Calculated properties

cubic CdSc₂S₄ in #227
functional: r²SCAN+SOC
intrinsic S at T = 900 K (DOS scattering model): -728 μV/K

CaMg2F6 in C2/m, electrons
functional: r²SCAN+SOC
max. power factor/τ (T = 300 K): 3.2 ×10¹⁰ W/(m K² s)
max. power factor/τ (T = 600 K): 9.0 ×10¹⁰ W/(m K² s)
max. power factor/τ (T = 900 K): 16 ×10¹⁰ W/(m K² s)

orthorhombic NiSeO₃ in #62, at 300 K
functional: r²SCAN+U
upper cut-off frequency enclosing 50% of the integrated spectral thermal conductivity κ(ω) for 100 nm grains: 98 cm^-1
upper cut-off frequency enclosing 90% of the integrated spectral thermal conductivity κ(ω) for 100 nm grains: 239 cm^-1

orthorhombic LiRh₃ in #44
functional: r²SCAN
phonon energy at 50% accumulation of the 77 K electrical resistivity: 17 meV

BaU2O7 in I41/amd
functional: r²SCAN
Fröhlich α (holes): 8.24
average longitudinal optical (LO) phonon energy: 46 meV

Sc2S3 in P-1, electrons
functional: HSE06+SOC
max. power factor/τ (T = 300 K): 19 ×10¹⁰ W/(m K² s)
max. power factor/τ (T = 600 K): 32 ×10¹⁰ W/(m K² s)
max. power factor/τ (T = 900 K): 44 ×10¹⁰ W/(m K² s)

antifluorite Rb₂S, at 300 K
functional: r²SCAN+rVV10
heat-carrier mean free path (median): 27 nm
median phonon group velocity (heat-carrying modes): 1.6 km s⁻¹
median heat-carrier lifetime: 13 ps

rhombohedral ordered MgTe₀.₇₅Se₀.₂₅ in #160, conduction electrons
functional: HSE06+SOC
Seebeck coefficient α for a doping density of 1e+18/cm³ at 900 K: -447 μV/K
Seebeck coefficient α for a doping density of 1e+19/cm³ at 900 K: -255 μV/K
Seebeck coefficient α for a doping density of 1e+20/cm³ at 900 K: -101 μV/K